At the GGA-PBEsol level, the band of the umbrella of CH3 bonded to O (3 modes per cell) at the reacting site before the step O-Hf(OMe)3* + H2S → O-Hf(OMe)2(SH)* + MeOH (earlier: Hf(OMe)4 monomer binds at O-H and loses OMe as MeOH) on (101)-oriented alpha-cristobalite SiO2 with 4.9 Q3 Si-OH surface sites per nm² (1.6 nm² cell) (remark: not checked against measurements) shows an infrared band strength per cell for out-of-plane polarisation of 0.3 km/mol.